{"compound": "W₂RhCo", "space_group": "I4/mmm", "system": "Al substitutional on Co (Al_{Co}), 1 in every 8 substituted", "method": "BEEF-vdW", "electronic density of states near the Fermi level (within about 0.4 eV) [states/eV per atom]": 0.665}
{"compound": "Ba6PdAg5", "space_group": "Cmmm", "method": "HSE06", "electronic density of states near the Fermi level (within about 0.4 eV) [states/eV per atom]": 0.711}
{"compound": "ScCoAl₅", "space_group": "P4/mmm", "system": "Fe substitutional on Co (Fe_{Co}), 1 in every 4 substituted", "method": "optB88-vdW", "electronic density of states near the Fermi level (within about 0.4 eV) [states/eV per atom]": 0.362}
{"compound": "WMo₂VS₈", "space_group": "P6̄m2", "system": "neutral S vacancy defect (Va_{S}) (site 4 of 4), 36 atoms per supercell", "method": "r2SCAN+rVV10", "electronic density of states near the Fermi level (within about 0.4 eV) [states/eV per atom]": 0.137, "spin polarization near the Fermi level [%]": -8.48, "total spin magnetic moment of the cell [μB]": 1.155, "largest local magnetic moment (spin contribution) [μB]": 0.333}
{"compound": "ordered Ba₀.₅Sr₀.₅MgSi", "space_group": "P4mm", "method": "HSEsol", "electronic density of states near the Fermi level (within about 0.4 eV) [states/eV per atom]": 0.071}
{"compound": "Ni5AlAs", "space_group": "P4/mmm", "method": "PBEsol", "electronic density of states near the Fermi level (within about 0.4 eV) [states/eV per atom]": 0.382}
{"compound": "CaMg₂Rh", "space_group": "Cmcm", "system": "neutral Rh vacancy defect (Vac_{Rh}), 32 atoms per supercell", "method": "HSE06", "electronic density of states near the Fermi level (within about 0.4 eV) [states/eV per atom]": 0.408}
{"compound": "Ca₂Pt₃AlSi₄", "space_group": "C222", "method": "r2SCAN", "electronic density of states near the Fermi level (within about 0.4 eV) [states/eV per atom]": 0.331}